When the reaction Si-H* + B2H6 → Si-B2H5* + H2 (ligand exchange on a hydrogen-ended surface) on Si(100)-2×1 with both atoms of every dimer capped by a single H (1.18 nm² surface cell) is calculated with RPBE//r2SCAN+rVV10 (remark: not checked against measurements), the adsorption energy before reaction (negative if bound) is 0.18 eV.
When brittle cleavage along a (111) sheet of Mn solutes occupying Al lattice sites in aluminum (Al) (space group No. 225) (3.63 Mn atoms/nm² (1 per 4 primitive surface cells), charge-neutral supercell, cleaved between atomic layers 2.30 Å apart) is calculated with PBEsol on rescaled r2SCAN geometries (remark: not checked against measurements), the change in the rigid work of separation per Mn atom (from the pure crystal's) is 0.41 eV, the peak traction (in rigid separation, estimated at r2SCAN's peak opening) is 14.2 GPa and the relative change in the peak traction (from the pure crystal's, estimated at r2SCAN's peak opening) is 16.8 %.
We ran rev-vdW-DF2 on Rh₇B₃ (space group No. 186) and found that its highest phonon frequency, without LO-TO splitting is 571 cm-1, its zero-point energy is 0.045 eV/atom and its vibrational entropy at 298 K per mole of formula units is 276.5 J/(mol K).
We ran r2SCAN+rVV10 on the reaction Si-O + HF → Si-F + H-O of one molecule with one Si-O bond in a-Al₂SiO₅ (for one 1.57 Å Si–O bond chosen for a low-energy transition state, attacked Si bonded to 4 O, leaving O bonded to 1 Si and 1 Al with a bond angle of 121°) (remark: a learned potential made the glass) and found that its calculated gap of the cell at Γ (before the molecule comes) is 4.63 eV and its calculated gap of the cell at Γ (with the molecule beside it, before it reacts) is 4.65 eV.
We ran r²SCAN on an O atom (bonded to 1 In, 1 Ga and 1 Zn; 2.93 Å from the defect) at an O vacancy holding one H (charge -1; as H on metal; the missing O was bonded to 3 In; nearest metals In at 1.5 Å, In at 2.2 Å, Ga at 2.5 Å, In at 2.7 Å and In at 3.5 Å) in amorphous In-Ga-Zn oxide (In:Ga:Zn = 3:1:2) (remark: not checked against measurements; a learned potential made the glass; it may ionize in a larger cell; metals trap two of the electrons, and in HSE06 such forms are almost never as stable as charge +1; includes a lasting rearrangement of the glass; without the cell's charged background, about 0.2 eV higher per unit of positive charge; with the core hole its sign may differ) and found that its initial-state O 1s binding-energy shift (relative to its element's mean in the defect-free film) is -0.14 eV and its initial-state O 1s binding-energy shift (relative to the same atom without the defect) is 0.20 eV.
We ran RPBE on B solute at the Σ11 (332)/[11̄0] symmetrical tilt grain boundary of bcc Mo (solute concentration at the boundary of 1 atom/0.93 nm²) (remark: the same calculation in r2SCAN missed its lab check) and found that its segregation energy from an interstitial site in bulk Mo (negative if bound) (most stable site) is -2.07 eV.
When a Hf atom (bonded to 4 Cl, and to 4 W of the surface) of intact adsorbed HfCl4 on clean W(110) surface (adsorbed at a surface density of 0.88 × 10¹⁴ per cm²) is calculated with r2SCAN+rVV10, the shortest bond length Hf-Cl is 2.34 Å, the longest bond length Hf-Cl is 2.53 Å, the shortest bond length Hf-W (to the surface) is 2.76 Å, the longest bond length Hf-W (to the surface) is 3.23 Å and the height above the adsorbate-free surface's top heavy atom is 2.4 Å.
We ran B2GP-PLYP-D3(BJ)//ωB97X-D3(BJ) on gaseous Mo(NtBu)2 (name: bis(tert-butylimido)molybdenum) (remark: not checked against measurements; a ground state's spin is unsure) and found that its vertical ionization energy is 6.09 eV and its adiabatic electron affinity is 1.11 eV.
When the reaction SnH4(g) + H* → SnH3* + H2(g) (exchange with a surface group; the two bonds swap partners) at a surface Ge atom next to Ge on H-terminated Si(001)-(2×1) (2.36 nm² surface cell) is calculated with ωB97M-V//r2SCAN+rVV10 with a CCSD(T) cluster correction (remark: not checked against measurements), the adsorption energy before reaction (negative if bound) is -0.31 eV, the reaction energy (from the separated reactants to the separated products) is -0.68 eV, the reaction energy (from the separated reactants to the adsorbed products, before desorption) is -0.76 eV and the desorption energy of the gaseous product is 0.07 eV.
We ran HSE06 on Mo incorporated on the Ti sublattice in cubic strontium titanate (remark: a charge may not be stable) and found that its zero phonon line (hole capture at charge +1) is 2.49 eV, its relaxation energy (hole capture at charge +1) is 1.02 eV, its mean phonon energy (hole capture at charge +1) is 86 meV, its lower bound on the Huang Rhys factor (hole capture at charge +1) is 11.9, its classical barrier to nonradiative capture (hole capture at charge +1) is 0.53 eV and its emission peak if radiative (hole capture at charge +1) is 1.47 eV.
We ran binary-encounter-Bethe (BEB) theory on Hartree-Fock orbitals with an ωB97M-V threshold on gaseous CH2OMe (name: methoxymethyl radical) (remark: not checked against measurements) and found that its total electron-impact ionization cross section at 50 eV is 6.25 Å², its total electron-impact ionization cross section at 70 eV is 6.83 Å², its total electron-impact ionization cross section at 100 eV is 6.81 Å², its total electron-impact ionization cross section at 200 eV is 5.59 Å², its total electron-impact ionization cross section at 500 eV is 3.36 Å² and its total electron-impact ionization cross section at 1000 eV is 2.06 Å².
When the gas-phase dissociative ionization e⁻ + MgEt(OH) → Mg(OH) + C2H5⁺ + 2 e⁻ is calculated with B2GP-PLYP-D3(BJ)//ωB97X-D3(BJ) (remark: not checked against measurements), the thermochemical threshold energy at 0 K is 10.43 eV.
We ran RPBE//rev-vdW-DF2 on the reaction CH3CH2CH3* → CH3CH2CH2* + H* on Cu(111) (remark: not checked against measurements) and found that its reaction energy (each species adsorbed separately) is 1.22 eV.
We ran DD-r2SCAN on Hg incorporated on the Zr sublattice in monoclinic zirconia (spin state with total moment 1 μB for defect charge -3 and 0 μB for defect charge -4) (remark: one charge is never the lowest (negative U); it has rearranged away from the named sites; the host also self-traps holes; such values missed their lab check) and found that its emission width at 0 K (hole capture at charge -4) is 0.46 eV.
When the gas-phase ion-pair formation e⁻ + SnMe3I → SnMe3⁺ + I⁻ + e⁻ is calculated with CCSD(T)//ωB97X-D3(BJ) (remark: not checked against measurements), the thermochemical threshold energy at 0 K is 6.46 eV.
We ran rev-vdW-DF2 on an ordered monolayer of the thiol C12H26S (R-SH → RS* + ½ H2, R = dodecyl) on bare Ir(111) surface (remark: this kind of calculation missed its lab check) and found that its packing density with the lowest energy per molecule (out of 3.93, 4.49 and 5.24) is 3.93 molecules/nm².
When the dissociation of [Ce(H₂O)₈]³⁺ into [Ce(OH)(H₂O)₇]²⁺ and H⁺ in water is calculated with ωB97M-V/SMD//B3LYP-D4 with no outer waters and a literature proton hydration energy (remark: this method missed its lab check; the method's mean absolute error on like measurements is 4.1 log units), the pKa at 25 °C is 6.8 and the standard Gibbs energy of reaction at 25 °C is 39.0 kJ/mol.
When interstitial O in a stack of amorphous HfO2 and amorphous SiO2 between TiN(001) electrodes with 1.7 more O per nm² (2.0 Å from the electrode's outer plane at interface 1 (with the amorphous HfO2), 8.6×10¹³ per cm²) is calculated with HSE06 (remark: one site in one model; the defect moves or rebonds away from this site; includes a wider rearrangement of the stack; not checked against measurements), the formation energy at the electrode's Fermi level (against O2 molecules) is -4.51 eV.
We ran PBEsol on diffusion of the Ge_Ta-v_Ta complex in theta-tantalum nitride (space group No. 187) (path: the lowest for long-range travel within one plane) (remark: a rival form or path lies close; not checked against measurements) and found that its lowest principal value of the saddle's elastic dipole less the ground state's orientation average (positive if it expands the crystal) is 3.5 eV, its middle principal value of the saddle's elastic dipole less the ground state's orientation average (positive if it expands the crystal) is 7.4 eV and its highest principal value of the saddle's elastic dipole less the ground state's orientation average (positive if it expands the crystal) is 12.0 eV.
We ran transition-state theory on r2SCAN+rVV10 on the reaction N-H* + WCl5 → N-WCl4* + HCl at a full inhibitor layer of acetic acid (bound by AcOH + NH2* → C2H3O2* + NH3; 4.3 per nm²), less one molecule per cell, on amorphous Si₃N₄ surface with 4.3 NH₂ nm⁻² and 4.3 NH nm⁻² (at a gas pressure of 10 Pa, in a 1.16 nm² simulation cell) (remark: not checked against measurements; an unconfirmed saddle; its edge-sharing tetrahedra may be unusually reactive; one patch of a glass that a learned potential made; the slab has a lower form; with estimated vibrations) and found that its Arrhenius activation energy of the reaction from the adsorbed state (400 °C) is 1.49 eV, its log10 of the prefactor of the reaction from the adsorbed state in s⁻¹ (400 °C) is 13.2, its log10 of the rate constant of the reaction from the adsorbed state in s⁻¹ (400 °C) is 2.1 and its log10 of the reaction probability per collision (400 °C) is -6.2.
We ran r2SCAN+rVV10 on polar Pca2₁ HfO₂ containing Be on 3.12% of cation sites together with compensating O-site vacancies on 1.56% of O sites (no applied stress, Hf₃₁BeO₆₃ quasirandom supercell (one configuration), homogeneous reversal via polar-spacer layer interchange) and found that its mean travel of the anions relative to the cations is 0.503 Å and its effective charge of an anion over its travel is -1.99 e.
When dissociative electron ionisation of an isolated RuO molecule (products: Ru, O⁺, 2 e⁻) is calculated with ωB97M-V//ωB97X-D3(BJ) (remark: not checked against measurements; an atom's spin-orbit lowering may be too small), the thermochemical threshold energy at 0 K is 18.44 eV.
When SiH4 adsorbed on α-cristobalite SiO2(101) with 4.9 Si-CH3 per nm² (coverage 0.61 per nm², intact) is calculated with rev-vdW-DF2//r2SCAN+rVV10 (remark: not checked against measurements), the adsorption energy (negative if bound) is -0.15 eV.
We ran rev-vdW-DF2//r2SCAN+rVV10 on the reaction RuCp2 → C10H9Ru* + H* (by C-H scission, on the surface's metal atoms; RuCp2 = bis(cyclopentadienyl)ruthenium) at a full inhibitor layer of aniline (bound by aniline → C6H6N* + ½ H2; 4.5 per nm²) on clean (100)-oriented TiN surface (1.78 nm² supercell) (remark: not checked against measurements; from a constrained structure, not a true saddle; its electronic state is in doubt) and found that its activation barrier (from the adsorbed state) is 3.90 eV.
When polar Pca2₁ HfO₂ containing Bi on 12.5% of cation sites together with compensating O-site vacancies on 3.12% of O sites (fully relaxed, one Hf₂₈Bi₄O₆₂ special quasirandom structure (SQS), single-domain, x_1 along the long axis and x_3 along P, with P referenced to fluorite) is calculated with LDA (remark: not checked against measurements), the elastic constant C11 is 317 GPa, the elastic constant C22 is 326 GPa, the elastic constant C33 is 330 GPa, the elastic constant C23 is 112 GPa, the elastic constant C13 is 102 GPa and the elastic constant C12 is 125 GPa.
We ran ωB97M-V//ωB97X-D3(BJ) on gaseous Ta(NMe2)4 (name: tetrakis(dimethylamido)tantalum) (remark: not checked against measurements) and found that its vertical ionization energy is 5.15 eV and its adiabatic ionization energy is 4.42 eV.
We ran r²SCAN on a Ga atom (bonded to 4 O at 1.79 to 1.93 Å) in amorphous In-Ga mixed oxide with a molar In-to-Ga ratio of 1:2 (defect-free quenched configuration #2) (remark: such values missed their lab check; a learned potential made the glass) and found that its quadrupole coupling C_Q of ⁷¹Ga is 24.1 MHz and its field-gradient asymmetry η is 0.52.
When gaseous TeOBr (name: bromooxotellurium) is calculated with PBE0-D3(BJ)//ωB97X-D3(BJ) (remark: not checked against measurements; a ground state's spin is unsure), the adiabatic electron affinity is 2.17 eV and the anion vertical detachment energy is 2.26 eV.
When a vacancy of O next to a vacancy of Sn in α-SnO (space group P4/nmm) (charge 0, atom: Sn with 4 O at 2.13 to 2.47 Å, 4.3 Å from the defect) is calculated with r²SCAN, the Bader charge of Sn (ground state) is 1.30 e and the change in the Bader charge of Sn (from the perfect crystal) is -0.02 e.
When the 8-formula-unit anatase TiO₂ cell containing 2 substitutional Al_Ti and 2 interstitial H_i (stress-free, lowest-energy arrangement identified) is calculated with HSE06 on r2SCAN+rVV10 geometries (remark: the same calculation in r2SCAN+rVV10 missed its lab check; these methods wrongly put other TiO2 phases below rutile), the energy relative to the rutile phase is -36.7 meV per formula unit.
When a pair of neutral Kr and Ta atoms in vacuum (unrestricted formalism, lowest electronic state obtained) is calculated with scalar-relativistic CCSD(T) (remark: unlike r2SCAN's), the net number of unpaired spins (2.2 Å apart) is 3 and the net number of unpaired spins (2.4 Å apart) is 3.
We ran r2SCAN-D4//ωB97X-D3(BJ) on the gas-phase dissociation GeMe(OH)2 → Ge(OH)2 + CH3 (remark: not checked against measurements) and found that its bond dissociation energy at 0 K is 0.98 eV.